Q: What does r²SCAN+U and HSE06 give for As2BaNi2O8 (R-3)?
A: The electronic permittivity is 3.33, the ionic permittivity is 6.68, the refractive index is 1.83, the birefringence is 0.056, the reflectance below the gap is 0.085 and the electronic polarisability is 17.6 Å³ per formula unit.

Q: What does r²SCAN give for BaHfS3 (Pnma)?
A: The electronic permittivity is 7.61, the ionic permittivity is 40.8, the refractive index is 2.76, the birefringence is 0.015, the reflectance below the gap is 0.219 and the electronic polarisability is 20.2 Å³ per formula unit.

Q: What does r²SCAN and r²SCAN+rVV10 give for aluminium telluride (Al2Te3) (Cc)?
A: The electronic permittivity is 7.29, the ionic permittivity is 2.36, the refractive index is 2.70, the birefringence is 0.052, the reflectance below the gap is 0.211 and the electronic polarisability is 25.6 Å³ per formula unit.

Q: What does HSE give for FGaSe (Pnnm)?
A: The electronic permittivity is 4.46, the refractive index is 2.11, the birefringence is 0.452, the reflectance below the gap is 0.128 and the electronic polarisability is 7.34 Å³ per formula unit.

Q: What does r²SCAN give for HfMgO6Y2 (P2_1/c)?
A: The electronic permittivity is 4.02, the ionic permittivity is 17.6, the refractive index is 2.01, the birefringence is 0.056, the reflectance below the gap is 0.112 and the electronic polarisability is 14.5 Å³ per formula unit.

Task: estimate the r²SCAN result for BaGa4O7 (Pmn2_1).
Answer: electronic permittivity 3.28, ionic permittivity 9.38, refractive index 1.81, birefringence 0.012, reflectance below the gap 0.083 and electronic polarisability 17.6 Å³ per formula unit

Q: What does r²SCAN give for O21Si6Sr7Zr (R-3) (remark: has imaginary modes)?
A: The electronic permittivity is 2.88, the refractive index is 1.70, the birefringence is 0.002, the reflectance below the gap is 0.067, the electronic polarisability is 46.8 Å³ per formula unit and the highest polar longitudinal frequency is 1066 cm-1.

Task: estimate the HSE result for AgC2O2 (P2_1/c).
Answer: electronic permittivity 3.90, refractive index 1.98, birefringence 0.327, reflectance below the gap 0.107 and electronic polarisability 6.92 Å³ per formula unit

Task: estimate the HSE result for CsTi(C2O4)2·5H2O (P2_1/m).
Answer: electronic permittivity 2.60, refractive index 1.61, birefringence 0.265, reflectance below the gap 0.055 and electronic polarisability 23.3 Å³ per formula unit

Task: estimate the HSE result for BaC2Ni (Amm2).
Answer: electronic permittivity 9.03, refractive index 3.01, birefringence 0.704, reflectance below the gap 0.251 and electronic polarisability 10.9 Å³ per formula unit

Q: What does HSE give for BaP10 (Cmc2_1)?
A: The electronic permittivity is 8.13, the refractive index is 2.85, the birefringence is 0.426, the reflectance below the gap is 0.231 and the electronic polarisability is 42.5 Å³ per formula unit.

Task: estimate the r²SCAN result for NaO9P3Sr (P-1).
Answer: electronic permittivity 2.45, ionic permittivity 3.39, refractive index 1.57, birefringence 0.029, reflectance below the gap 0.049 and electronic polarisability 14.4 Å³ per formula unit